Ir2CsSb2 (I4/mmm, #139); r²SCAN+rVV10; size of the Ir NMR quadrupolar coupling CQ: 252 MHz; highest pure quadrupole resonance frequency of iridium: 126 MHz
AuBaH2 (P21/c, #14), recoil-free γ-ray resonance absorption by gold-197; r²SCAN; QS(Au): -8.93 mm/s; principal component of the electric field gradient at the gold site: -83.8 ×10²¹ V/m²; electric field gradient asymmetry η at the gold nucleus: 0.17
MnCa2O3 (I4/mmm, #139); r²SCAN + spin-orbit coupling; local orbital moment on Mn for spin quantisation along the a axis: 0.003 μ_B; local orbital moment on Mn with [0 0.08 1] as the spin quantisation axis: 0.003 μ_B
ordered Mg0.25Cd0.75Te (P-43m, #215), Cd(i) center; r²SCAN+rVV10 with HSE06 band edges (remark: further charges may be stable); zero-phonon line energy E_ZPL for capture of a hole by the defect with charge 0: 1.53 eV; lattice reorganization energy λ (h⁺ capture, initial q = 0): 0.23 eV; mean phonon energy ħω for hole capture at q = 0: 18 meV; PL band maximum ħω_max for radiative capture of a VBM hole in charge state 0: 1.30 eV; emission bandwidth at 300 K for hole capture by a center of charge 0: 0.26 eV
IrLi2O3 (C2/c, #15); r²SCAN; cohesive energy with SOC: 4.58 eV/atom
TaNiIrPt (I-4m2); r²SCAN; principal component of the electric field gradient at the iridium site: 4.53 ×10²¹ V/m²; electric field gradient asymmetry η at the iridium nucleus: 0.00; size of the Ir NMR quadrupolar coupling CQ: 89.3 MHz; highest pure quadrupole resonance frequency of iridium: 44.7 MHz
ordered Mg0.2Cd0.8Te (I-4m2, #119); r²SCAN+rVV10; square root of the c-axis mean-square displacement (MSD) of Mg at 298 K: 0.156 Å; rms thermal displacement of Mg atoms normal to the c axis at 298 K: 0.150 Å; square root of the c-axis mean-square displacement (MSD) of Cd at 298 K: 0.169 Å; rms thermal displacement of Cd atoms normal to the c axis at 298 K: 0.160 Å; square root of the c-axis mean-square displacement (MSD) of Te at 298 K: 0.149 Å; rms thermal displacement of Te atoms normal to the c axis at 298 K: 0.138 Å
YGdO2Te (I4mm, #107); r²SCAN + spin-orbit coupling; orbital moment μL of Gd with magnetisation parallel to [110]: 0.016 μ_B; gadolinium orbital moment m_orb for S ∥ c: 0.018 μ_B
(HCl)2(Br2) (P-1); r²SCAN+rVV10 shifted to the HSE06 gap; Abbe no.: 19
K2Se3(110) [Cmc21]/PbSe(111) [Fm-3m]; r²SCAN+rVV10 with HSE06 band edges (remark: this method missed its lab check); conduction band offset (K2Se3 relative to PbSe): 0.41 eV
CuAcLaS4 (P21/m, #11); r²SCAN; position of the lowest plasmon resonance: 11.81 eV
FeAgO4 (P-1, #2); r²SCAN+U; single-crystal elastic constant C45: -5.7 GPa; single-crystal elastic constant C46: 12.3 GPa; single-crystal elastic constant C56: 6.5 GPa
MnLaN3 (P-1, #2); r²SCAN + spin-orbit coupling; local orbital moment on Mn with [0.97 −0.07 1] as the spin quantisation axis: -0.003 μ_B; local orbital moment on Mn with [1 −0.97 −0.17] as the spin quantisation axis: -0.001 μ_B
alpha-quartz GeO2, nearest-neighbor H(i)–F(O) pair; HSE (remark: F_O–H_i(-2) has rearranged away from the named sites; the host may rearrange around F_O–H_i(-2); at or just beyond a band edge in HSE06); charge-state transition level (0/2-) referenced to the VBM: 5.64 eV; charge-state transition level (0/2-) under the CBM: -0.09 eV
GaAuCa2 (Amm2, #38), recoil-free γ-ray resonance absorption by gold-197; r²SCAN; QS(Au): -3.38 mm/s; principal component of the electric field gradient at the gold site: -28.4 ×10²¹ V/m²; electric field gradient asymmetry η at the gold nucleus: 0.87
OsTl3Cs2O6 (C2/m, #12); r²SCAN; size of the Os NMR quadrupolar coupling CQ: 323 MHz; highest pure quadrupole resonance frequency of osmium: 177 MHz